Simulation summary

Calculations on Na6AsBi [#187] with PET-MAD-S 1.6 (machine-learned potential) yield a bulk modulus of 20 GPa.